* amorphous InGaZnO4 (cooled at 270 K/ps), O atom (bonded to 3 In; 2.84 Å from the defect) at interstitial H (charge -1; as H on metal; nearest metals In at 1.8 Å, In at 1.9 Å, In at 2.6 Å, Zn at 3.2 Å and In at 3.6 Å): r²SCAN (remark: such values missed their lab check; a learned potential made the glass; usually not the lowest form at this charge) quadrupole coupling C_Q of ¹⁷O 4.33 MHz, field-gradient asymmetry η 0.28